Simulation summary

At the MACE-MPA-0 (machine-learned potential) level, Cd5Mg3Se4Te4 (R3m) shows an E_form of -0.74 eV/atom.